Calculated properties

Ga2Al3InN6 (space group Cm, No. 8), +3% biaxial strain parallel to (001), zero out-of-plane strain by r2SCAN meta-GGA => mean distance to the closest neighbouring atom 1.952 Å, distance from indium to the closest atom in its first coordination shell 2.187 Å, maximum distance from In to its first-shell neighbors 2.210 Å
ordered LiScS0.5Te1.5 (space group C2, No. 5), with the lattice vectors of Li2In2STe3 by r2SCAN meta-GGA => mean distance to the closest neighbouring atom 2.580 Å, average nearest-neighbor distance at the 4-coordinate Sc site 2.699 Å
Sn2CuNiCo (space group P3m1, No. 156), with the lattice vectors of CoNiCuAl2 by r2SCAN meta-GGA => mean distance to the closest neighbouring atom 2.358 Å, mean distance between the Sn site and its first-shell neighbors 2.467 Å
ordered Zr0.5Ti0.5Te2 (space group P2/m, No. 10), [010]–[100] shear strain: +1.8% by r2SCAN+D3(BJ) => mean distance to the closest neighbouring atom 2.803 Å, distance from titanium to the closest atom in its first coordination shell 2.783 Å, maximum distance from Ti to its first-shell neighbors 2.798 Å
AlCu (space group Pnma, No. 62), with the lattice vectors of AuAl by DFT (PBEsol) => mean distance to the closest neighbouring atom 2.570 Å, average nearest-neighbor distance at the 10-coordinate Cu site 2.798 Å
Y4Te3S4 (space group C2/m, No. 12), [100]–[010] shear strain: +3.6% by r2SCAN meta-GGA => mean distance to the closest neighbouring atom 2.745 Å, distance from sulfur to the closest atom in its first coordination shell 2.671 Å, maximum distance from S to its first-shell neighbors 2.761 Å
tantalum pentoxide (space group Pmmn, No. 59), uniaxial strain ∥ [001]: +2%, transverse dimensions constant by r2SCAN meta-GGA => mean distance to the closest neighbouring atom 1.886 Å, distance from oxygen to the closest atom in its first coordination shell 1.827 Å, maximum distance from O to its first-shell neighbors 2.202 Å
fergusonite LaNbO4 (space group C2/c), +2.4% biaxial strain in the (001) plane, other dimensions held by r2SCAN meta-GGA => mean distance to the closest neighbouring atom 1.982 Å, distance from niobium to the closest atom in its first coordination shell 1.860 Å, maximum distance from Nb to its first-shell neighbors 1.891 Å
TaHfWMo (space group F-43m), on the lattice of TaNbWMo by r2SCAN meta-GGA => mean distance to the closest neighbouring atom 2.793 Å, average nearest-neighbor distance at the 8-coordinate Hf site 2.793 Å
Ga4C3 (space group R-3m), on the lattice of Al4C3 by r2SCAN meta-GGA => mean distance to the closest neighbouring atom 1.958 Å, mean distance between the Ga site and its first-shell neighbors 2.004 Å
AuBiS2 (space group R-3m), +1.5% biaxial strain in the (0001) plane, other dimensions held by r2SCAN meta-GGA => mean distance to the closest neighbouring atom 2.425 Å, distance from bismuth to the closest atom in its first coordination shell 2.856 Å, maximum distance from Bi to its first-shell neighbors 2.856 Å
Ag3Tl2BiO6 (space group C2/m), +1.6% biaxial strain in the (100) plane, other dimensions held by HSE06 hybrid DFT => mean distance to the closest neighbouring atom 2.160 Å, distance from thallium to the closest atom in its first coordination shell 2.297 Å, maximum distance from Tl to its first-shell neighbors 2.316 Å
BiSbSTe2 (space group Cm, No. 8), uniaxial strain ∥ [010]: +2%, transverse dimensions constant by r2SCAN+D3(BJ) => mean distance to the closest neighbouring atom 2.896 Å, distance from tellurium to the closest atom in its first coordination shell 2.917 Å, maximum distance from Te to its first-shell neighbors 3.194 Å
MgAs2O6 (space group C2/m, No. 12), with the lattice vectors of MgV2O6 by r2SCAN meta-GGA => mean distance to the closest neighbouring atom 1.743 Å, average nearest-neighbor distance at the 5-coordinate As site 1.817 Å
La4SiSeS2 (space group P2/m, No. 10), with the lattice vectors of Y4SiSeS2 by r2SCAN meta-GGA => mean distance to the closest neighbouring atom 2.820 Å, average nearest-neighbor distance at the 6-coordinate La site 2.842 Å
Zr3SSe5 (space group P3m1, No. 156), with the lattice vectors of Sn3SSe5 by r2SCAN+D3(BJ) => mean distance to the closest neighbouring atom 2.669 Å, average nearest-neighbor distance at the 6-coordinate Zr site 2.677 Å
SrRbCO3F (space group P-6m2, No. 187), +2% biaxial strain parallel to (10-10), zero out-of-plane strain by r2SCAN meta-GGA => mean distance to the closest neighbouring atom 1.865 Å, distance from fluorine to the closest atom in its first coordination shell 2.445 Å, maximum distance from F to its first-shell neighbors 2.445 Å
MoTa5 (space group C2/m, No. 12), with the lattice vectors of V5Mo by r2SCAN meta-GGA => mean distance to the closest neighbouring atom 2.577 Å, mean distance between the Ta site and its first-shell neighbors 2.700 Å
LuCsO2 (space group P63/mmc, No. 194), with the lattice vectors of RbLuO2 by r2SCAN meta-GGA => mean distance to the closest neighbouring atom 2.410 Å, average nearest-neighbor distance at the 6-coordinate Cs site 2.916 Å
AlInTe3 (space group P21/m, No. 11), with the lattice vectors of BiAlTe3 by r2SCAN meta-GGA => mean distance to the closest neighbouring atom 2.714 Å, average nearest-neighbor distance at the 6-coordinate In site 3.098 Å
SnSi2 (space group I-4m2), on the lattice of GeSi2 by r2SCAN meta-GGA => mean distance to the closest neighbouring atom 2.358 Å, average nearest-neighbor distance at the 4-coordinate Sn site 2.441 Å
ordered In1.5Ga1.5AsBi2 (space group Pmm2, No. 25), with the lattice vectors of In3Ga3As2Sb4 by r2SCAN meta-GGA => mean distance to the closest neighbouring atom 2.653 Å, average nearest-neighbor distance at the 4-coordinate Bi site 2.747 Å
W5V3 (space group Im-3m, No. 229), +1.5% biaxial strain parallel to (110), zero out-of-plane strain by r2SCAN meta-GGA => mean distance to the closest neighbouring atom 2.694 Å, distance from tungsten to the closest atom in its first coordination shell 2.694 Å, maximum distance from W to its first-shell neighbors 2.721 Å
NiAl2 (space group P-62m), on the lattice of IrAl2 by r2SCAN meta-GGA => mean distance to the closest neighbouring atom 2.562 Å, average nearest-neighbor distance at the 11-coordinate Ni site 2.677 Å
Ni6GeAs (space group P4/mmm, No. 123), with the lattice vectors of Ni6SnAs by r2SCAN meta-GGA => mean distance to the closest neighbouring atom 2.555 Å, average nearest-neighbor distance at the 12-coordinate Ge site 2.556 Å
AlAu5Hf (space group P4/mmm, No. 123), with the lattice vectors of HfPt5Al by r2SCAN meta-GGA => mean distance to the closest neighbouring atom 2.589 Å, mean distance between the Au site and its first-shell neighbors 2.803 Å
CaRuCdH6 (space group Cm), on the lattice of BaRuCdH6 by r2SCAN meta-GGA => mean distance to the closest neighbouring atom 1.840 Å, average nearest-neighbor distance at the 10-coordinate Ca site 2.576 Å
antifluorite magnesium silicide, [001]–[110] shear strain: +4.5% by r2SCAN meta-GGA => mean distance to the closest neighbouring atom 2.693 Å, distance from silicon to the closest atom in its first coordination shell 2.693 Å, maximum distance from Si to its first-shell neighbors 2.791 Å
PbCa4Te5 (space group I4/mmm, No. 139), [100]–[001] shear strain: +1.8% by HSE06 hybrid DFT => mean distance to the closest neighbouring atom 3.191 Å, distance from calcium to the closest atom in its first coordination shell 3.180 Å, maximum distance from Ca to its first-shell neighbors 3.225 Å
Co3AlGe2 (space group P6/mmm, No. 191), with the lattice vectors of SnCo3Ge2 by r2SCAN meta-GGA => mean distance to the closest neighbouring atom 2.426 Å, average nearest-neighbor distance at the 6-coordinate Al site 2.561 Å
CsSiS3 (space group P-1, No. 2), uniaxial strain ∥ [100]: +1.5%, transverse dimensions constant by r2SCAN meta-GGA => mean distance to the closest neighbouring atom 2.427 Å, distance from sulfur to the closest atom in its first coordination shell 2.148 Å, maximum distance from S to its first-shell neighbors 2.428 Å
ordered In0.25Al0.75As (space group I-42m, No. 121), with the lattice vectors of InAl3P4 by r2SCAN meta-GGA => mean distance to the closest neighbouring atom 2.390 Å, average nearest-neighbor distance at the 4-coordinate As site 2.415 Å